{"formula": "PtGeNiSi3", "sg": "Pm, monoclinic", "xc": "r2SCAN", "energy of formation [eV/atom]": -0.15}
{"formula": "Ga2AlAs3", "sg": "Cmc21, orthorhombic", "case": "-0.5% uniaxial strain along [100]", "xc": "HSE06", "calculated band gap [eV]": 1.78}
{"formula": "LuRhIn5", "sg": "P4/mmm, tetragonal", "xc": "r2SCAN", "volume [Å³/atom]": 22.4}
{"formula": "AgCd2GaS4", "sg": "Pm, monoclinic", "xc": "PET-MAD-S 1.6 (machine-learned potential)", "remark": "without LO-TO splitting", "top optical phonon [cm-1]": 346}
{"formula": "BaIrSn", "sg": "P4/nmm, tetragonal", "case": "on the lattice of BaIrGe", "xc": "SCAN", "density of states within about 0.2 eV of the Fermi level [states/eV per atom]": 0.730}
{"formula": "C5H3Cl2HgI2N", "sg": "C2/c", "xc": "MS1", "remark": "doubtful: it includes the strain energy of another functional's geometry", "energy of formation [eV/atom]": -0.14}
{"formula": "ZrV5C4", "sg": "P3m1, trigonal", "case": "on the lattice of ZrTi5C4", "xc": "rev-vdW-DF2", "remark": "doubtful: a control may not isolate what it is meant to, or may not be quite as described", "density of states within about 0.2 eV of the Fermi level [states/eV per atom]": 0.796}
{"formula": "C14 TaCo2", "sg": "P63/mmc", "case": "+1.5% uniaxial strain along [11-20]", "xc": "SevenNet-l3i5 (machine-learned potential)", "energy relative to the unstrained cell [meV/atom]": 1.819, "uniaxial stress, positive in tension [GPa]": 3.056}
{"formula": "LuMn4FeAl7", "sg": "Imm2, orthorhombic", "xc": "PBE", "net moment [μB/atom]": 0.00}
{"formula": "V10Os", "sg": "C2/m", "xc": "HSE06", "calculated band gap [eV]": 0.00}
{"formula": "Al5GaNP3As2", "sg": "Pm, monoclinic", "xc": "PET-OMAD-S (machine-learned potential)", "energy of formation [eV/atom]": -0.47}
{"formula": "Ti4IrCo", "sg": "P4/mmm", "xc": "AM05+SOC", "remark": "doubtful: the run may have ended in a false, metastable or unconverged electronic or spin state", "net moment [μB/atom]": 0.00}